Computed values

Task: estimate the binary-encounter-Bethe (BEB) theory on Hartree-Fock orbitals with an ωB97M-V threshold result for gaseous Al(hfac) (name: (hexafluoroacetylacetonato)aluminium) (remark: not checked against measurements).
Answer: total electron-impact ionization cross section at 70 eV 16.4 Å², total electron-impact ionization cross section at 100 eV 17.2 Å², total electron-impact ionization cross section at 200 eV 15.3 Å², total electron-impact ionization cross section at 500 eV 9.88 Å² and total electron-impact ionization cross section at 1000 eV 6.25 Å²

Q: What does binary-encounter-Bethe (BEB) theory on Hartree-Fock orbitals with an ωB97M-V threshold give for gaseous CS2 (name: carbon disulfide) (remark: not checked against measurements)?
A: The total electron-impact ionization cross section at 70 eV is 8.37 Å², the total electron-impact ionization cross section at 100 eV is 7.89 Å², the total electron-impact ionization cross section at 200 eV is 5.97 Å², the total electron-impact ionization cross section at 500 eV is 3.38 Å² and the total electron-impact ionization cross section at 1000 eV is 2.01 Å².

Task: estimate the binary-encounter-Bethe (BEB) theory on Hartree-Fock orbitals with an ωB97M-V threshold result for gaseous Ir(hfac)(CO)2 (name: dicarbonyl(hexafluoroacetylacetonato)iridium) (remark: not checked against measurements; Hartree-Fock's electronic state may differ from DFT's).
Answer: total electron-impact ionization cross section at 70 eV 23.3 Å², total electron-impact ionization cross section at 100 eV 24.6 Å², total electron-impact ionization cross section at 200 eV 22.0 Å², total electron-impact ionization cross section at 500 eV 14.2 Å² and total electron-impact ionization cross section at 1000 eV 8.99 Å²

Task: estimate the binary-encounter-Bethe (BEB) theory on Hartree-Fock orbitals with an ωB97M-V threshold result for gaseous GaCl(OMe) (name: chloro(methoxo)gallium) (remark: not checked against measurements).
Answer: total electron-impact ionization cross section at 70 eV 10.1 Å², total electron-impact ionization cross section at 100 eV 9.95 Å², total electron-impact ionization cross section at 200 eV 8.15 Å², total electron-impact ionization cross section at 500 eV 5.02 Å² and total electron-impact ionization cross section at 1000 eV 3.14 Å²

Task: estimate the binary-encounter-Bethe (BEB) theory on Hartree-Fock orbitals with an ωB97M-V threshold result for gaseous Si(allyl)Me3 (name: (allyl)trimethylsilane) (remark: not checked against measurements).
Answer: total electron-impact ionization cross section at 70 eV 19.2 Å², total electron-impact ionization cross section at 100 eV 18.6 Å², total electron-impact ionization cross section at 200 eV 14.5 Å², total electron-impact ionization cross section at 500 eV 8.39 Å² and total electron-impact ionization cross section at 1000 eV 5.06 Å²

Q: What does binary-encounter-Bethe (BEB) theory on Hartree-Fock orbitals with an ωB97M-V threshold give for gaseous BH2(CO) (name: carbonyldihydridoboron) (remark: not checked against measurements)?
A: The total electron-impact ionization cross section at 70 eV is 5.11 Å², the total electron-impact ionization cross section at 100 eV is 5.08 Å², the total electron-impact ionization cross section at 200 eV is 4.16 Å², the total electron-impact ionization cross section at 500 eV is 2.51 Å² and the total electron-impact ionization cross section at 1000 eV is 1.54 Å².

Task: estimate the binary-encounter-Bethe (BEB) theory on Hartree-Fock orbitals with an ωB97M-V threshold result for gaseous ZnEt(tBu) (name: (tert-butyl)(ethyl)zinc) (remark: not checked against measurements).
Answer: total electron-impact ionization cross section at 70 eV 19.4 Å², total electron-impact ionization cross section at 100 eV 18.9 Å², total electron-impact ionization cross section at 200 eV 15.3 Å², total electron-impact ionization cross section at 500 eV 9.21 Å² and total electron-impact ionization cross section at 1000 eV 5.70 Å²

Q: What does binary-encounter-Bethe (BEB) theory on Hartree-Fock orbitals with an ωB97M-V threshold give for gaseous Al(CF3)2 (name: bis(trifluoromethyl)aluminium) (remark: not checked against measurements)?
A: The total electron-impact ionization cross section at 70 eV is 10.0 Å², the total electron-impact ionization cross section at 100 eV is 10.7 Å², the total electron-impact ionization cross section at 200 eV is 9.84 Å², the total electron-impact ionization cross section at 500 eV is 6.51 Å² and the total electron-impact ionization cross section at 1000 eV is 4.15 Å².

Task: estimate the binary-encounter-Bethe (BEB) theory on Hartree-Fock orbitals with an ωB97M-V threshold result for gaseous InHMe2 (name: hydridodimethylindium) (remark: not checked against measurements).
Answer: total electron-impact ionization cross section at 70 eV 10.7 Å², total electron-impact ionization cross section at 100 eV 10.3 Å², total electron-impact ionization cross section at 200 eV 8.29 Å², total electron-impact ionization cross section at 500 eV 4.97 Å² and total electron-impact ionization cross section at 1000 eV 3.06 Å²

Q: What does binary-encounter-Bethe (BEB) theory on Hartree-Fock orbitals with an ωB97M-V threshold give for gaseous PH(OH) (name: hydrido(hydroxo)phosphorus) (remark: not checked against measurements)?
A: The total electron-impact ionization cross section at 70 eV is 5.61 Å², the total electron-impact ionization cross section at 100 eV is 5.43 Å², the total electron-impact ionization cross section at 200 eV is 4.28 Å², the total electron-impact ionization cross section at 500 eV is 2.51 Å² and the total electron-impact ionization cross section at 1000 eV is 1.52 Å².

Task: estimate the binary-encounter-Bethe (BEB) theory on Hartree-Fock orbitals with an ωB97M-V threshold result for gaseous Al(iPr)3 (name: triisopropylaluminium) (remark: not checked against measurements).
Answer: total electron-impact ionization cross section at 70 eV 28.1 Å², total electron-impact ionization cross section at 100 eV 27.1 Å², total electron-impact ionization cross section at 200 eV 21.2 Å², total electron-impact ionization cross section at 500 eV 12.2 Å² and total electron-impact ionization cross section at 1000 eV 7.36 Å²

Q: What does binary-encounter-Bethe (BEB) theory on Hartree-Fock orbitals with an ωB97M-V threshold give for gaseous SbMe3 (name: trimethylantimony) (remark: not checked against measurements)?
A: The total electron-impact ionization cross section at 70 eV is 13.7 Å², the total electron-impact ionization cross section at 100 eV is 13.0 Å², the total electron-impact ionization cross section at 200 eV is 9.88 Å², the total electron-impact ionization cross section at 500 eV is 5.61 Å² and the total electron-impact ionization cross section at 1000 eV is 3.35 Å².

Q: What does binary-encounter-Bethe (BEB) theory on Hartree-Fock orbitals with an ωB97M-V threshold give for gaseous AlOBr (name: bromooxoaluminium) (remark: not checked against measurements)?
A: The total electron-impact ionization cross section at 70 eV is 8.27 Å², the total electron-impact ionization cross section at 100 eV is 7.93 Å², the total electron-impact ionization cross section at 200 eV is 6.18 Å², the total electron-impact ionization cross section at 500 eV is 3.57 Å² and the total electron-impact ionization cross section at 1000 eV is 2.15 Å².

Q: What does binary-encounter-Bethe (BEB) theory on Hartree-Fock orbitals with an ωB97M-V threshold give for gaseous ZrCl3(NEt2) (name: trichloro(diethylamido)zirconium) (remark: not checked against measurements; Hartree-Fock's electronic state may differ from DFT's)?
A: The total electron-impact ionization cross section at 70 eV is 24.7 Å², the total electron-impact ionization cross section at 100 eV is 24.1 Å², the total electron-impact ionization cross section at 200 eV is 19.1 Å², the total electron-impact ionization cross section at 500 eV is 11.2 Å² and the total electron-impact ionization cross section at 1000 eV is 6.76 Å².

Task: estimate the binary-encounter-Bethe (BEB) theory on Hartree-Fock orbitals with an ωB97M-V threshold result for gaseous GaCl(NH2)2 (name: diamidochlorogallium) (remark: not checked against measurements).
Answer: total electron-impact ionization cross section at 70 eV 10.7 Å², total electron-impact ionization cross section at 100 eV 10.6 Å², total electron-impact ionization cross section at 200 eV 8.63 Å², total electron-impact ionization cross section at 500 eV 5.30 Å² and total electron-impact ionization cross section at 1000 eV 3.31 Å²

Q: What does binary-encounter-Bethe (BEB) theory on Hartree-Fock orbitals with an ωB97M-V threshold give for gaseous Sb(CF3) (name: (trifluoromethyl)antimony) (remark: not checked against measurements)?
A: The total electron-impact ionization cross section at 70 eV is 8.18 Å², the total electron-impact ionization cross section at 100 eV is 8.21 Å², the total electron-impact ionization cross section at 200 eV is 6.93 Å², the total electron-impact ionization cross section at 500 eV is 4.33 Å² and the total electron-impact ionization cross section at 1000 eV is 2.70 Å².